crystal, symmetry, system, functional, result
Y2HfZrN2O4, C2, fixed La2HfZrN2O4 cell, DFT-r2SCAN, nearest-neighbor distance averaged over all atoms 2.191 angstrom; ⟨d⟩ from the Y site to its 5 NNs 2.384 angstrom
SrAlInSnO6, R3, "(11-20)-plane biaxial strain: +2%, cell clamped out of plane", DFT-r2SCAN, nearest-neighbor distance averaged over all atoms 2.049 angstrom; minimum first-shell coordination distance d_min of In 2.111 angstrom; largest In–ligand distance in the first coordination shell 2.282 angstrom
w-BN, P63mc, +0.75% shear strain between [11-20] and [1-100], DFT-HSE06, nearest-neighbor distance averaged over all atoms 1.552 angstrom; minimum first-shell coordination distance d_min of N 1.552 angstrom; largest N–ligand distance in the first coordination shell 1.570 angstrom
Sn5MgS4Te2, P3m1, fixed Cd5MgS4Te2 cell, DFT-PBEsol, nearest-neighbor distance averaged over all atoms 2.658 angstrom; ⟨d⟩ from the Sn site to its 4 NNs 2.783 angstrom
digallium pentatelluride (Ga2Te5), I4/m, under +3.6% shear between [001] and [110], DFT-r2SCAN, nearest-neighbor distance averaged over all atoms 2.702 angstrom; minimum first-shell coordination distance d_min of Ga 2.644 angstrom; largest Ga–ligand distance in the first coordination shell 2.657 angstrom
TeSe2, C2, "under uniaxial strain of +1.6% in the [010] direction, other dimensions fixed", HSE06+D3, nearest-neighbor distance averaged over all atoms 2.441 angstrom; minimum first-shell coordination distance d_min of Se 2.381 angstrom; largest Se–ligand distance in the first coordination shell 2.560 angstrom
ZrVN2, Pmma, fixed ZrTiN2 cell, DFT-r2SCAN, nearest-neighbor distance averaged over all atoms 2.210 angstrom; ⟨d⟩ from the V site to its 6 NNs 2.218 angstrom
B2AsBi, P-4m2, fixed B2AsSb cell, DFT-r2SCAN, nearest-neighbor distance averaged over all atoms 2.135 angstrom; ⟨d⟩ from the Bi site to its 4 NNs 2.273 angstrom